Computed values

According to LDA, C$_{12}$H$_4$I$_4$Se$_2$S$_4$ [P$\bar{1}$] (remark: doubtful: the gap is so narrow that the bands may be crossed or inverted) has a calculated min. direct gap of 0.116 eV.

According to HSE06, Ba2HgSbBi [Cmc21] (-0.75% biaxial strain in the (001) plane) has a calculated min. direct gap of 0.260 eV.

At the HSE06 level, Mg$_2$ZnCdO$_4$ [C2/m] shows a calculated min. direct gap of 3.900 eV and a median optical transition energy of 10.77 eV.

According to PBEsol, calcium metavanadate [C2/m] ((001) in-plane biaxial strain of +2.4%) has a calculated min. direct gap of 2.769 eV.